Within LAK ΔSCF on r²SCAN geometries, a Zn atom (neighbours O at 1.95, 1.97, 2.03 and 2.07 Å; nearest metal In at 3.10 Å) in amorphous InGaZnO_x (In/Ga/Zn molar ratio 3/1/1) (defect-free, quenched sample 5) (remark: not checked against measurements; a learned potential made the glass) is found to have an EB(Zn 2p) − ⟨EB(Zn 2p, defect-free film)⟩ of 0.13 eV. a Si vacancy near the interface of SiO2 on the polar faces of 4H-SiC (model 4) (1.3 Å into the 4H-SiC from interface 2, the C face, (000-1), of 4H-SiC against SiO2, at a site bonded to 4 C, Fermi level at the VBM of 4H-SiC, against Si) was studied in r²SCAN (remark: one site in one model; the defect moves or rebonds away from this site; includes a wider rearrangement of the stack; not checked against measurements), where its defect formation energy in charge state +2 equals 0.91 eV.